Computed values

* one rhodium atom on an unsupported GaS monolayer with one sulfur vacancy on the upper side: RPBE on r2SCAN+rVV10 geometries (remark: not checked against measurements; a trap on the path costs more to leave; from below, a trap on the path costs more to leave; leaving the opening costs more) barrier to pass through the sheet from where it lands (from above) 2.17 eV, barrier to pass through the sheet from where it lands (from below) 0.34 eV
* a-InGaZnO4 functionalized with OH at 6.9 groups/nm², C atom (bonded to 2 H, C and Al; one of 3 alike) of intact adsorbed AlEt3, coverage 0.86 × 10¹⁴ cm⁻²: r2SCAN+rVV10 (remark: one small patch, and a learned potential made the glass; the surface is metastable, as it has a lower form; at best metastable, as a reacted form is lower) bond length C-H 1.10 Å, bond length C-C 1.54 Å, bond length C-Al 1.99 Å, height above the adsorbate-free surface's top heavy atom 1.5 Å
* GaN (gallium nitride) in No. 186, Si substituting for N at the I1 intrinsic stacking fault on (0001), charge state -1: r2SCAN (remark: not checked against measurements) segregation energy (on the site nearest the fault plane, negative if bound, from the side of the polar fault on which the guest's energy is lower) -0.068 eV
* amorphous oxide of In and Ga in the atomic ratio 1:5, Ga atom (neighbours O at 1.94, 1.94, 1.98, 1.98 and 2.00 Å; nearest metal Ga at 2.91 Å; 2.5 Å from the defect) at an O vacancy (charge +2; the missing O was bonded to 3 Ga; nearest metals Ga at 2.0 Å, Ga at 2.1 Å, Ga at 2.5 Å, In at 3.0 Å and Ga at 3.3 Å): HSE06 ΔSCF on r2SCAN geometries (remark: not checked against measurements; a learned potential made the glass; without the cell's charged background, about 0.2 eV higher per unit of positive charge) core-level Ga 2p binding-energy shift (relative to its element's mean in the defect-free film) 0.74 eV
* bare (001) surface of monoclinic HfO2, surface Hf atom (bonded to 6 O; 0.8 Å below the adsorbate-free surface's top heavy atom) beside reacted HF (split into F (on Hf) and H (on O)), coverage 0.95 × 10¹⁴ cm⁻²: r2SCAN ΔSCF on r2SCAN+rVV10 geometries (remark: its lab check passed, but had no case like this; the surface is metastable, as it has a lower form; other products may be lower; less sure for a transition metal in a compound) core-level Hf 4f7/2 binding-energy shift (relative to the substrate's own line) 0.09 eV, initial-state part of the Hf 4f7/2 shift (relative to the substrate's own line) -0.12 eV, final-state (screening) part of the Hf 4f7/2 shift (relative to the substrate's own line) 0.21 eV
* the aqueous conversion of [Sb(C4H3O6)(OH)]⁻ (distorted trigonal pyramidal, singlet, ligand bound by 1 alcohol O and 1 carboxyl O, protonated at alcohol O) to [Sb(C4H3O6)(OH)(H2O)]⁻ (seesaw, singlet, ligand bound by 1 alcohol O and 1 carboxyl O, protonated at alcohol O), balanced by liquid water; ligand, in any protonation state: L-tartrate: LC-ωPBE-D3(BJ)/SMD//B3LYP-D4 with no outer waters (remark: not checked against measurements) standard Gibbs energy change at 25 °C 9.4 kJ/mol
* bare (0001) surface of α-Al2O3, surface O atom (bonded to 3 Al, and to W of the adsorbate; level with the adsorbate-free surface's top heavy atom; one of 2 alike) beside reacted WF6 (split into F4W (on Al and O) and 2 × F (on Al)), coverage 0.73 × 10¹⁴ cm⁻²: PBEsol ΔSCF on r2SCAN+rVV10 geometries (remark: its lab check passed, but had no case like this; other products may be lower) core-level O 1s binding energy (from the vacuum level of the adsorbate-free surface, calibrated to one measured line) 536.60 eV, core-level O 1s binding-energy shift (relative to the substrate's own line) 1.13 eV
* wurtzite ZnO in P63mc, P on O's site, neutral, 1 unpaired electron, 1e20 defects/cm³: PBEsol (partly with r2SCAN force constants) + T-matrix and Boltzmann transport (remark: the same calculation in r2SCAN missed its lab check; leaves out scattering by the defect's spin or reorientation; the change in the bonds probably reaches beyond the atoms calculated; sensitive to a small gap between the defect's levels) mean phonon-defect scattering rate from the mass change alone (1.5 THz) 0.047 ns⁻¹, mean phonon-defect scattering rate from the mass change alone (2 THz) 0.16 ns⁻¹, mean phonon-defect scattering rate from the mass change alone (3 THz) 1.1 ns⁻¹, mean phonon-defect scattering rate from the mass change alone (4 THz) 0.77 ns⁻¹
* Si(110) surface with its remaining dangling bonds terminated by H, reaction SiH3Cl(g) → SiH3* + Cl* (dissociative adsorption) at two bonded surface atoms (bare Si and bare Si), 1.25 nm² supercell: rev-vdW-DF2//r2SCAN+rVV10 (remark: r2SCAN+rVV10 missed its lab check on barriers) activation barrier (from the adsorbed state) 0.16 eV, transition-state energy (relative to the separated reactants) -0.23 eV, reverse barrier 1.98 eV, overall barrier (largest rise from any state to a later one) 0.16 eV
* L12 Al3Sc Σ5 (310)[001] symmetric tilt boundary with Mn replacing Sc, with 0.95 solute atoms per square nanometre: LDA + Landauer transport (remark: the same calculation in r2SCAN missed its lab check on pure metals' clean boundaries; what a magnetic solute adds depends strongly on the functional; may not be converged) specific resistance of one spin channel alone (spin up) 4.24 fΩ m², specific resistance of one spin channel alone (spin down) 3.75 fΩ m²
* 3-hexyne adsorbed on bare W(110), associative (non-dissociative) adsorption at 0.88 nm⁻²: vdW-DF2 shortest bond from adsorbate C to surface W 2.23 Å
* In2O3 (amorphous), In atom (bonded to 5 O; 3.68 Å from the defect) at interstitial H (charge +1; as a hydroxyl; nearest metals In at 2.7 Å, In at 2.8 Å, In at 3.1 Å, In at 3.2 Å and In at 3.2 Å): r2SCAN (remark: such values missed their lab check, which had only other elements; a learned potential made the glass; includes a lasting rearrangement of the glass) quadrupole coupling C_Q of ¹¹⁵In -198 MHz, field-gradient asymmetry η 0.68
* gas-phase electron-impact dissociative ionization SnH3(SiH3) + e⁻ → SiH3⁺ + SnH3 + 2e⁻: PBE0-D3(BJ)//ωB97X-D3(BJ) (remark: not checked against measurements) thermochemical threshold energy at 0 K 11.01 eV
* wurtzite Ga0.75Sc0.25N with La on 12.5% of the cation sites, stress-free, one quasi-random Ga30Sc12La6N48 cell, uniform polarization reversal through the layered hexagonal structure: r2SCAN+rVV10 (remark: not checked against measurements) switching barrier 232.0 meV per formula unit, energy of the reversed state relative to the start, with the dopants left in place 6.3 meV per formula unit, spontaneous polarization (half the charge switched along c) 108.5 μC/cm²
* the gas-phase ion-pair formation e⁻ + Si(NMe2)3(OEt) → Si(NMe2)2(OEt)⁺ + NMe2⁻ + e⁻: PBE0-D3(BJ)//ωB97X-D3(BJ) (remark: not checked against measurements) thermochemical threshold energy at 0 K 8.96 eV
* bare Mo(110), inhibitor layer of imidazole (bound by imidazole → C3H3N2* + ½ H2), 1.54 nm² cell: optB88-vdW//r2SCAN+rVV10 (remark: r2SCAN+rVV10 missed its lab check on layers' densities and losses) reaction energy per added molecule (from 0 to 0.7 per nm²) -2.26 eV, reaction energy per added molecule (from 0.7 to 1.3 per nm²) -2.16 eV, reaction energy per added molecule (from 1.3 to 2 per nm²) -2.13 eV, reaction energy per added molecule (from 2 to 2.6 per nm²) -2.04 eV, reaction energy per added molecule (from 2.6 to 3.3 per nm²) -1.83 eV, reaction energy per added molecule (from 3.3 to 3.9 per nm²) -1.83 eV